Simulation summary

compound; space group; functional; heat of formation [eV atom⁻¹]
CuMgRuZn; Pmmm, no. 47; r²SCAN; -0.09
Ta3W13; Amm2; r²SCAN; -0.07
Ru2ZnZr3; P4/mmm, no. 123; r²SCAN; -0.57
CoMn3N4; I-42m; r²SCAN; -0.35
CHf3Ir; Cmcm, no. 63; r²SCAN; -0.89
Cl2CuFRb; I4/mcm, no. 140; r²SCAN; -1.69
(C6H18N2)Cl2; P-1; r2SCAN+rVV10; -0.30
C10H10LiNO3; C2; r2SCAN+rVV10; -0.39